Q: What does PBEsol give for neutral Y_i in hexagonal yttrium oxide (Y3O) (P6_322, no. 182) (24-atom supercell)?
A: The N(E) within ~0.4 eV of EF is 0.936 states/eV per atom.

Q: What does r2SCAN+D3(BJ)-ATM give for a two-dimensional (2D) nanosheet of monoclinic RhTeBr (C2/m, no. 12) (3 monolayers)?
A: The harmonic average of the effective mass of holes over crystal directions is 1.888 mₑ.